DFT results

PBEsol gives Ba4SiGeO8 (Pmn21, No. 31) (pressure: 16 GPa) (remark: without LO-TO splitting) a highest zone-center phonon frequency of 964 cm⁻¹. HSE06 gives VPd2 (Immm) (-1.6% uniaxial strain along [001]) (remark: without LO-TO splitting) a highest zone-center phonon frequency of 231 cm⁻¹. LDA gives D022 niobium trialuminide (remark: without LO-TO splitting) a highest zone-center phonon frequency of 363 cm⁻¹. PBEsol gives Y3SiC (Pm-3m, No. 221) (remark: without LO-TO splitting) a highest zone-center phonon frequency of 461 cm⁻¹. HSE06 predicts that Sr2Ag (Pnnm, No. 58) (pressure: 2 GPa) (remark: without LO-TO splitting) has a highest zone-center phonon frequency of 138 cm⁻¹. EAM (force field) predicts that PtCu2Al (F-43m, No. 216) (remark: without LO-TO splitting) has a highest zone-center phonon frequency of 287 cm⁻¹. PBEsol gives Ta3W2 (I4/mmm, No. 139) (remark: without LO-TO splitting) a highest zone-center phonon frequency of 183 cm⁻¹. MACE-MPA-0 (machine-learned potential) gives PdFeOTe (P4/nmm, No. 129) (remark: doubtful: this method may have relaxed the cell to another structure than the given one; without LO-TO splitting) a highest zone-center phonon frequency of 478 cm⁻¹. r2SCAN predicts that BaAu2Ga2 (I4/mmm, No. 139) (remark: without LO-TO splitting) has a highest zone-center phonon frequency of 162 cm⁻¹. r2SCAN gives Mg2Hg2SSe3 (P3m1, No. 156) (using the Cd2Hg2SSe3 cell parameters) (remark: without LO-TO splitting) a highest zone-center phonon frequency of 328 cm⁻¹. PBEsol predicts that Li2Ga (Cmcm, No. 63) (-1% uniaxial deformation along [010]) (remark: without LO-TO splitting) has a highest zone-center phonon frequency of 424 cm⁻¹. PBEsol predicts that Ag3SnF7 (Cm, No. 8) (remark: without LO-TO splitting) has a highest zone-center phonon frequency of 506 cm⁻¹. PET-MAD-S 1.6 (machine-learned potential) gives LiTiNO (P-6m2) (remark: without LO-TO splitting) a highest zone-center phonon frequency of 622 cm⁻¹. PBEsol predicts that MoCu2Al (P4mm, No. 99) (remark: without LO-TO splitting) has a highest zone-center phonon frequency of 333 cm⁻¹. rVV10 predicts that Sr2TeI2 (P-3m1, No. 164) (remark: without LO-TO splitting) has a highest zone-center phonon frequency of 149 cm⁻¹. PBEsol gives BaCa2Sb2 (P-3m1, No. 164) (remark: without LO-TO splitting) a highest zone-center phonon frequency of 183 cm⁻¹.